Calculated properties

crystal & symmetry & case & method & remark & result \\
\hline
Ag3 Cu1 F8 & R-3m, #166 & - & HISS & - & theoretical largest spacing between adjacent energy levels near the Fermi level 1.521 eV; theoretical gap between the highest occupied and lowest unoccupied levels 0.021 eV; maximum local spin moment 1.315 Bohr magnetons \\
Nb4B7C & P-6m2 & - & PET-OMAD-S (machine-learned potential) & - & Voigt–Reuss–Hill shear modulus 183.2 GPa; polycrystalline Young's modulus (Hill) 444.1 GPa; maximum phonon frequency at Γ (simulation cell) 895.6 cm⁻¹; Poisson's ratio (Voigt–Reuss–Hill average) 0.212; longitudinal wave velocity of the polycrystalline aggregate 8.675 km s⁻¹; polycrystalline transverse sound velocity 5.242 km s⁻¹ \\
Fe1 Mo3 Nb4 & Pmmm, #47 & substitutional W impurity at the Mo site (14-fold site), 1 out of 12 & DFT-PBEsol & doubtful & M_tot per cell 1.179 Bohr magnetons \\
Fe1 Pt1 Ti2 & P4/mmm, #123 & substitutional Zr impurity at the Ti site, 1 out of 16 & hybrid DFT (HSE06) & - & electronic density of states near the Fermi level (within about 0.4 eV) 0.517 states/eV per atom \\
Pd1 Rh1 Sc2 & P4/mmm, #123 & (110)-oriented surface, thickness t = 9.0 Å & DFT-PBEsol & - & surface energy per unit area 1.5 J m⁻² \\
Mo1 O6 W1 & P4mm, #99 & - & DFT (r2SCAN) & - & density ρ 5.544 g/cc; mean nearest-neighbor separation 1.811 Å; cell length a 5.296 Å; unit-cell parameter c 4.013 Å; average bond length from W to its 6 closest atoms 1.936 Å; average bond length from Mo to its 6 closest atoms 1.931 Å \\
Bi1 O1 Sc2 & P4/nmm, #129 & - & DFT (r2SCAN) & - & cell length a 4.223 Å; unit-cell parameter c 8.411 Å; density ρ 6.971 g/cc; mean nearest-neighbor separation 2.380 Å; minimum distance between any two atoms 2.174 Å \\
TlIO4 & I41/a & - & HISS & - & theoretical minimum vertical band gap 4.482 eV \\
Ca1 Fe1 Ir1 P2 & I-4m2, #119 & - & DFT (LDA) & - & theoretical bandgap 0.0 eV \\
Rh1 Sc3 & Pnma, #62 & (010)-oriented surface, thickness t = 12.6 Å & HSE12s & doubtful: it includes the strain energy of another functional's geometry & surface energy per unit area 1.4 J m⁻² \\
Fe2 Hf3 In1 & P4/mmm, #123 & neutral Hf interstitial, simulation box of 24 atoms & DFT-PBEsol & - & largest displacement magnitude among host-lattice atoms 0.742 Å \\
CaPt3PdB & P6/mmm & - & PET-OMat-S (machine-learned potential) & - & Voigt–Reuss–Hill shear modulus 58.05 GPa; polycrystalline Young's modulus (Hill) 154.2 GPa; c11 238.5 GPa; c12 99.65 GPa; c13 100.9 GPa; c33 267.3 GPa \\
Al12 Mo2 Nb1 Ti1 & I4/mmm, #139 & neutral Al vacancy defect (next to 8 Al and 4 Mo), 32-atom supercell, referenced to the pure elements & DFT (r2SCAN) & - & E_f 1.0 eV \\
Au1 In2 Ni3 & P-6m2, #187 & - & hybrid DFT (HSE06) & - & electronic density of states near the Fermi level (within about 0.4 eV) 0.391 states/eV per atom \\
Pb2O3 & R-3 & (11-20) surface, 11.5 Å film & hybrid DFT (HSE06) & - & electron affinity χ 4.4 eV \\
Ag2 Ge1 S4 Sr1 & I222, #23 & substitutional Na impurity at the Ag site, 1 out of 8 & r2SCAN+D3(BJ) & - & substitution energy -1.9 eV \\
La1 P2 Rh2 & I4/mmm, #139 & neutral Rh vacancy defect (5-fold site), 30-atom supercell, referenced to the pure elements & DFT (r2SCAN) & - & E_f 2.3 eV \\
Pd1 Pt1 Rh1 Sn1 & Pmmm, #47 & neutral Pt antisite on the Sn site, simulation box of 32 atoms & r2SCAN+SOC & - & electronic density of states near the Fermi level (within about 0.4 eV) 0.877 states/eV per atom \\
Zn5SSe2Te2 & I-4m2 & (100) surface, 4.1 Å film & DFT-PBEsol & - & E_vac − E_VBM 5.2 eV \\
N1 Sc2 & I4_1/amd, #141 & (001)-oriented surface, thickness t = 11.8 Å & SCAN+rVV10 & - & WF 2.9 eV \\
La1 Na2 S4 Y1 & P2/m, #10 & - & B1WC & - & theoretical bandgap 3.3 eV \\
As1 In2 Sb1 & Pm, #6 & neutral In vacancy defect (site 6 of 6), 24-atom supercell, referenced to the pure elements & DFT (r2SCAN) & - & E_f 3.3 eV \\
D03 Mn3Si & - & substitutional Ir impurity at the Mn site (next to 8 Mn), x_Ir = 16.7% & DFT (r2SCAN) & - & electronic density of states near the Fermi level (within about 0.4 eV) 0.677 states/eV per atom; electron spin polarization in an energy window around E_F 2.38 %; M_tot per cell 11.57 Bohr magnetons; maximum local spin moment 3.037 Bohr magnetons \\
Mo4 Nb3 W4 & C2/m, #12 & (110)-oriented surface, thickness t = 8.9 Å & DFT (r2SCAN) & - & WF 4.4 eV \\